Calculated properties

rock-salt NbC, dilute solid solution of uranium / r²SCAN / heat of solution of U on Nb's site -0.88 eV / heat of solution of U on Nb's site at saturation 0.02 eV / change of volume by one atom of U on Nb's site 7.8 Å³ / binding energy of U on Nb's site with a vacancy -0.42 eV